the aqueous-phase hydrolysis of the Si-O linkage by H3O⁺ in the Si(OH)F2-OSiH3 cluster representing SiO2 (with 4 extra explicit water molecules and 1 M etchant, via an associative route) was studied in PBE0-D3(BJ)/SMD//B3LYP-D4 (remark: this method missed its lab check; the change with temperature is unreliable; probably too high, as the hydronium must stay beside the bond), where its log₁₀(k_TST/s⁻¹) per bond (80 °C, [etchant] = 1 M) equals 2.1 and its log₁₀(k_TST/s⁻¹) per bond (160 °C, [etchant] = 1 M) equals 2.2.

Within PBE0-D3(BJ)/SMD//B3LYP-D4, Ga-Sb bond breaking by HCl(aq) in GaSb modeled as a GaCl2(H2O)-SbH2 cluster (3 more waters included explicitly, 1 mol dm⁻³ etchant with its components already associated, metal first takes up the new ligand) (remark: this method missed its lab check; the metal has fewer neighbors than in many solids, so may react far more easily than its film; the metal may hold too few waters; ωB97M-V's barriers on metals are below measured ones) is found to have a log10 of the pseudo-first-order Eyring rate constant per bond in s⁻¹ at 25 °C and 1 mol/L preassociated etchant of 1.1.

Si–O bond cleavage in Si(OSiH3)2(OH)-OH (SiO2 cluster model) by HF with HCl in aqueous solution (with 3 extra water molecules treated explicitly, 1 mol L⁻¹ preassembled etchant, via an associative pathway) was studied in ωB97M-V/C-PCM//B3LYP-D4 (remark: this method missed its lab check; the change with temperature is unreliable), where its log10 of the pseudo-first-order Eyring rate constant per bond in s⁻¹ at 80 °C and 1 mol/L preassociated etchant equals 2.2.

Within DLPNO-CCSD(T)/CBS//B3LYP-D4 plus ωB97M-V/SMD solvation, the aqueous cleavage of the Si-H bond of Si(SiH3)2(OH)-H (a cluster model of silicon) by water (helped by NH3) (3 further explicit waters, etchant at 1 mol/L, associative path) (remark: this method missed its lab check; the change with temperature is unreliable; rough, as its top isn't a saddle) is found to have a log₁₀(k_TST/s⁻¹) per bond (80 °C, [etchant] = 1 M) of -1.9.

Within ωB97M-V/C-PCM//B3LYP-D4, the aqueous cleavage of the Hf-N bond of Hf(NH2)3-NHHf(NH2)3 (a cluster model of a nitrogen-rich nitride of Hf) by F⁻ (3 further explicit waters, etchant at 1 mol/L, a path on which the metal first binds the new group) (remark: this method missed its lab check; the change with temperature is unreliable; another path, with a much lower barrier, may be taken instead; the metal has fewer neighbors than in many solids, so may react far more easily than its film; the metal may hold too few waters; ωB97M-V's barriers on metals are below measured ones; forms with a further bridge, which can be much lower, were left out) is found to have a log₁₀(k_TST/s⁻¹) per bond (80 °C, [etchant] = 1 M) of 2.7.

Within PBE0-D3(BJ)/SMD//B3LYP-D4, the aqueous cleavage of the Si-N bond of Si(NH2)3-NHSi(OH)3 (a cluster model of silicon nitride) by HF with H3O⁺ (3 further explicit waters, etchant at 1 mol/L, its parts already together, associative path) (remark: this method missed its lab check; the change with temperature is unreliable; probably overstates the barrier, as another protonated group would leave first; ωB97M-V's Si-N barriers are far below those from measured etch rates) is found to have a log10 of the pseudo-first-order Eyring rate constant per bond in s⁻¹ at 80 °C and 1 mol/L preassociated etchant of 5.0.

the reaction of Si(OH)3-OH with the HF2⁻ ion in water that breaks the Si-O bond (with 6 extra explicit water molecules and 1 M etchant, via an associative route) was studied in r2SCAN-D4/SMD//B3LYP-D4 (remark: this method missed its lab check; the change with temperature is unreliable), where its log₁₀(k_TST/s⁻¹) per bond (80 °C, [etchant] = 1 M) equals 4.5.

Within LC-ωPBE-D3(BJ)/SMD//B3LYP-D4, aqueous-phase Sc–O bond scission by HF + H3O⁺ in the Sc2O3 model cluster Sc(OH)2(H2O)-OSc(OH)2(H2O) (3 more waters included explicitly, 1 mol dm⁻³ etchant with its components already associated, metal first takes up the new ligand) (remark: this method missed its lab check; the change with temperature is unreliable; the metal has fewer neighbors than in many solids, so may react far more easily than its film; the metal may hold too few waters; ωB97M-V's barriers on metals are below measured ones; forms with a further bridge, which can be much lower, were left out) is found to have a log10 of the pseudo-first-order Eyring rate constant per bond in s⁻¹ at 80 °C and 1 mol/L preassociated etchant of 5.8.

Within ωB97M-V/SMD//B3LYP-D4, In–N bond cleavage in In(OH)F(H2O)-NHIn(OH)2(H2O) (a cluster model of InN) by F⁻ in aqueous solution (3 additional explicit water molecules, 1 M etchant, pathway in which the metal first binds the incoming group) (remark: this method missed its lab check; the change with temperature is unreliable; the metal has fewer neighbors than in many solids, so may react far more easily than its film; the metal may hold too few waters; ωB97M-V's barriers on metals are below measured ones; forms with a further bridge, which can be much lower, were left out) is found to have a log₁₀(k_TST/s⁻¹) per bond (80 °C, [etchant] = 1 M) of 2.5.

the aqueous cleavage of the Si-O bond of SiH2(GeH3)-OH (a cluster model of SiGe) by F⁻ (3 further explicit waters, etchant at 1 mol/L, associative path) was studied in ωB97M-V/C-PCM//B3LYP-D4 (remark: this method missed its lab check; the change with temperature is unreliable; rough, as its top isn't a saddle), where its log₁₀(k_TST/s⁻¹) per bond (80 °C, [etchant] = 1 M) equals -1.9.

Hf–O bond cleavage in Hf(OH)F2-OHf(OH)3 (a cluster model of HfO2) by F⁻ in aqueous solution (3 additional explicit water molecules, 1 M etchant, pathway in which the metal first binds the incoming group) was studied in PBE0-D3(BJ)/SMD//B3LYP-D4 (remark: this method missed its lab check; the change with temperature is unreliable; the metal has fewer neighbors than in many solids, so may react far more easily than its film; the metal may hold too few waters; ωB97M-V's barriers on metals are below measured ones; forms with a further bridge, which can be much lower, were left out), where its log₁₀(k_TST/s⁻¹) per bond (80 °C, [etchant] = 1 M) equals 2.9.

HF2⁻-induced rupture of the Si–Si bond in the model silicon cluster SiH3-SiH3 in water (with 4 extra explicit water molecules and 1 M etchant, via an associative route) was studied in ωB97M-V/C-PCM//B3LYP-D4 (remark: this method missed its lab check; the change with temperature is unreliable), where its log₁₀(k_TST/s⁻¹) per bond (80 °C, [etchant] = 1 M) equals -2.7.